r²SCAN run on MgCu [Pm-3m] finished: elastic shear modulus = 42 GPa, Young's modulus E = 106 GPa
r2SCAN+rVV10 run on Y2MnBBi [C2, No. 5] (remark: the magnetic order is undecided) finished: largest atom-resolved magnetic moment = 3.63 Bohr magnetons, saturation magnetisation μ_0M_s = 0.12 T, spin polarization ratio at the Fermi energy (absolute value) = 0.00 %, min(E_non-FM) − EFM = -98 meV per magnetic atom